First-principles data

According to DFT-PBEsol, a neutral Sn vacancy (site 1 of 2) in Sn2GeSiO8 (Cmm2, no. 35) (24-atom supercell, elemental reference states) has a defect formation energy of 10.94 eV.

According to revPBE, a neutral As-on-P antisite (site 3 of 3) in Ga2AsP (P3m1) (36-atom cell, from the pure elements) (remark: doubtful: it includes the strain energy of another functional's geometry) has a defect formation energy of 0.27 eV.

At the r²SCAN+D3(BJ)-ATM level, a neutral Ta interstitial in Ta3NbN4O4 (Cm, no. 8) (36-atom supercell, elemental reference states) (remark: doubtful: it includes the strain energy of another functional's geometry) shows a defect formation energy of 1.57 eV.

According to DFT (LDA), a neutral Al antisite on the Sb site (next to 1 Al and 3 In) in ordered In0.5Al0.5Sb (P3m1, no. 156) (36-atom supercell, elemental reference states) (remark: doubtful: it includes the strain energy of another functional's geometry) has a defect formation energy of 1.63 eV.

At the DFT-PBEsol level, a neutral In vacancy in NaCl-type indium phosphide (indium-rich, 32 atoms/cell) shows a defect formation energy of 2.04 eV.

At the SevenNet-l3i5 (machine-learned potential) level, a neutral Pt vacancy in platinum(II) sulfide (P4_2/mmc, no. 131) (biaxially strained by -1% in the (001) plane, supercell of 32 atoms, platinum-rich) shows a defect formation energy of 0.85 eV.

According to DFT-PBE, a neutral N interstitial in δ-MoN (P63mc) (32-atom cell, N-rich) has a defect formation energy of 6.92 eV.

According to SevenNet-0 (machine-learned potential), a neutral Mg vacancy (8-fold site) in Mg5Hg3 (P63/mcm) (32-atom cell, Hg-rich) has a defect formation energy of 0.21 eV.

At the PET-OMat-S (machine-learned potential) level, a neutral Ga vacancy (site 2 of 3) in Ga3Al3P2As4 (P3m1) (36-atom cell, from the pure elements) shows a defect formation energy of 3.08 eV.

According to MACE-MPA-0 (machine-learned potential), a neutral Sn vacancy in SnSi2Ge3 (P3m1, no. 156) (24-atom supercell, elemental reference states) has a defect formation energy of 1.14 eV.

According to BLYP, a neutral C vacancy (site 4 of 5) in ordered Sn0.2Si0.8C (P3m1, no. 156) (30-atom supercell, elemental reference states) (remark: doubtful: it includes the strain energy of another functional's geometry) has a defect formation energy of 4.55 eV.

According to MACE-MPA-0 (machine-learned potential), a neutral Mg vacancy in rock salt magnesium oxide (magnesium-rich, 54 atoms/cell) has a defect formation energy of 5.12 eV.

At the r²SCAN+rVV10 level, a neutral O vacancy (next to 1 Nb) in lead scandium niobate (Amm2, no. 38) (30-atom supercell, elemental reference states) shows a defect formation energy of 5.63 eV.

At the MACE-MPA-0 (machine-learned potential) level, a neutral Ge vacancy (3-fold site) in SnSi3C2Ge2 (R3m, no. 160) (32-atom supercell, elemental reference states) shows a defect formation energy of 0.75 eV.

At the PET-OMat-S (machine-learned potential) level, a neutral W vacancy in NbWSe4 (P-6m2) (24-atom cell, from the pure elements) (remark: doubtful: it includes the strain energy of another functional's geometry) shows a defect formation energy of 4.24 eV.

At the r²SCAN+D3(BJ)-ATM level, a neutral S vacancy (site 1 of 3) in Au2SnS3 (Cc, no. 9) (36-atom supercell, elemental reference states) (remark: doubtful: it includes the strain energy of another functional's geometry) shows a defect formation energy of 1.47 eV.

According to PET-OMat-S (machine-learned potential), a neutral Cd vacancy (next to 2 S and 2 Se) in Cd3ZnS2Se2 (P1, no. 1) (32-atom supercell, elemental reference states) has a defect formation energy of 3.33 eV.

At the WC level, a neutral F interstitial in fluorite calcium fluoride (fluorine-rich, 24 atoms/cell) shows a defect formation energy of 0.70 eV.

At the MACE-MPA-0 (machine-learned potential) level, a neutral Bi antisite on the Te site in a sheet of Bi2Te2Se (in-plane strain ε_xx = ε_yy = -1%, 35 atoms per cell, elemental reference states) shows a defect formation energy of 0.79 eV.

At the PBE+D3 level, a neutral H vacancy in boehmite (HAlO2) (Cmc2_1, no. 36) (biaxially strained by +0.8% in the (010) plane, supercell of 32 atoms, pure-element chemical potentials) (remark: doubtful: it includes the strain energy of another functional's geometry) shows a defect formation energy of 3.17 eV.

At the DFT (LDA) level, a neutral N vacancy in wurtzite GaN (P63mc) (36-atom cell, Ga-rich) (remark: doubtful: it includes the strain energy of another functional's geometry) shows a defect formation energy of 2.81 eV.

At the PET-OMat-S (machine-learned potential) level, a neutral Si vacancy in A15 V3Si (Pm-3n) (32-atom cell, Si-rich) shows a defect formation energy of 4.55 eV.

At the DFT-PBE level, a neutral Ti vacancy (site 2 of 2) in Hf2Ti2NbN5 (Cm, no. 8) (30-atom supercell, elemental reference states) (remark: doubtful: it includes the strain energy of another functional's geometry) shows a defect formation energy of 2.37 eV.

According to PET-OMat-S (machine-learned potential), a neutral Si antisite on the Zr site in zirconium silicate (I4_1/amd, no. 141) (36-atom supercell, elemental reference states) has a defect formation energy of 6.58 eV.

At the DFT-PBEsol level, a neutral Be antisite on the Au site in AuBeSb (Cmc2_1, no. 36) (24-atom supercell, elemental reference states) shows a defect formation energy of 1.32 eV.

At the DFT-r2SCAN level, a neutral Sn vacancy in ordered SnSe0.5Te0.5 (R-3m, no. 166) (28-atom supercell, elemental reference states) (remark: doubtful: it includes the strain energy of another functional's geometry) shows a defect formation energy of 0.43 eV.

At the DFT-r2SCAN level, a neutral Te vacancy (site 2 of 4) in a sheet of Sb4AsTe4Br (20-atom cell, from the pure elements) (remark: doubtful: it includes the strain energy of another functional's geometry) shows a defect formation energy of 1.22 eV.

At the BLYP level, a neutral Te vacancy (site 1 of 3) in ordered Sn0.25Ge0.75Te (Cm, no. 8) (24-atom supercell, elemental reference states) (remark: doubtful: it includes the strain energy of another functional's geometry) shows a defect formation energy of 0.75 eV.

According to DFT (LDA), a neutral La vacancy in LaNiSi (I41md) (30-atom cell, from the pure elements) has a defect formation energy of 4.43 eV.

According to DFT (LDA), a neutral C vacancy (next to 2 Nb and 3 Ta) in ordered Ta0.5Nb0.5C (P-6m2, no. 187) (32-atom supercell, elemental reference states) has a defect formation energy of 1.78 eV.

According to MACE-MPA-0 (machine-learned potential), a neutral Bi antisite on the Se site in NaBiSSe (R3m, no. 160) (28-atom supercell, elemental reference states) has a defect formation energy of 1.96 eV.

At the PET-OMat-S (machine-learned potential) level, a neutral C vacancy (site 1 of 3) in TaNb3C3 (R3m, no. 160) (28-atom supercell, +1.5% in-plane biaxial strain, (0001)-oriented in the ordered crystal's frame, pure-element reservoirs) shows a defect formation energy of 1.52 eV.